First-principles data

FeInSi2 (Cmcm)
functional: SevenNet-0 (machine-learned potential)
remark: doubtful: it relaxed to a cell whose proportions differ from the given one's by over 8%
formation energy from the elements: -0.19 eV per atom